{"compound": "rutile RhO2", "system": "(100) face, 11.2 Å thick layer", "method": "PBE", "density of states within about 0.2 eV of the Fermi level [states/eV per atom]": 0.836}
{"compound": "NiAu", "space_group": "R-3m", "system": "(10-10) surface, 5.7 Å film", "method": "PBE", "density of states within about 0.2 eV of the Fermi level [states/eV per atom]": 1.272, "spin polarisation near the Fermi level [%]": -70.17, "largest spin moment on one atom [μB]": 0.726}
{"compound": "Ti3Ta3Ru4Cu2", "space_group": "#164", "system": "(10-10) face, 11.4 Å thick layer", "method": "r2SCAN", "density of states within about 0.2 eV of the Fermi level [states/eV per atom]": 0.637}
{"compound": "Ru3Ag", "space_group": "#123", "system": "(110) face, 5.7 Å thick layer", "method": "PBE", "density of states within about 0.2 eV of the Fermi level [states/eV per atom]": 1.417}
{"compound": "D022 VAl3", "system": "(100) face, 5.7 Å thick layer", "method": "r2SCAN", "density of states within about 0.2 eV of the Fermi level [states/eV per atom]": 0.545, "spin polarisation near the Fermi level [%]": -31.60, "largest spin moment on one atom [μB]": 1.760}
{"compound": "VMn", "space_group": "#221", "system": "(110) face, 6.0 Å thick layer", "method": "LDA (VWN)", "remark": "doubtful", "density of states within about 0.2 eV of the Fermi level [states/eV per atom]": 1.175}
{"compound": "RhAl3", "space_group": "#123", "system": "(110) face, 4.0 Å thick layer", "method": "LDA", "density of states within about 0.2 eV of the Fermi level [states/eV per atom]": 0.608}
{"compound": "TaC", "system": "(110)-oriented film, roughly 8 angstroms thick", "method": "PBE", "density of states within about 0.2 eV of the Fermi level [states/eV per atom]": 0.433}
{"compound": "PtNi3", "space_group": "#12", "method": "optB88-vdW", "density of states within about 0.2 eV of the Fermi level [states/eV per atom]": 1.619, "spin polarisation near the Fermi level [%]": -69.23, "largest spin moment on one atom [μB]": 0.678}
{"compound": "PtPdGeSi", "space_group": "#11", "system": "(010) face, 7.2 Å thick layer", "method": "PBE", "density of states within about 0.2 eV of the Fermi level [states/eV per atom]": 0.445}
{"compound": "LaB6", "space_group": "Pm-3m", "system": "(111) surface, 7.2 Å film", "method": "LDA", "remark": "doubtful", "density of states within about 0.2 eV of the Fermi level [states/eV per atom]": 0.113}
{"compound": "LiAg2Cd", "space_group": "#225", "system": "(110) face, 6.9 Å thick layer", "method": "PBE", "remark": "doubtful", "density of states within about 0.2 eV of the Fermi level [states/eV per atom]": 0.379}